Q: What does DFT-PBE give for the (11-20) surface of GeSi3C3Sn [P3m1] (5.1 Å film)?
A: The surface formation energy is 1.0 J/m2.

Q: What does DFT-PBE give for Al substituting for Si (next to 4 Si) in SnSi3 [R3m] (1 in 21)?
A: The substitution energy E_sub is 0.1 eV.

Task: estimate the DFT-PBEsol result for trigonal Zn6S5Te [No. 156].
Answer: lattice parameter a 3.872 Å and c-axis length 19.02 Å

Task: estimate the DFT (LDA) result for a neutral C vacancy defect (Vac_C) (site 3 of 6) in trigonal SnSi5C6 [No. 156] (supercell size: 48 atoms) (remark: doubtful: the moment doesn't fit the electron count, so bands are partly filled on this k-mesh).
Answer: total magnetic moment per cell 0.867 μB and maximum local spin moment 0.353 μB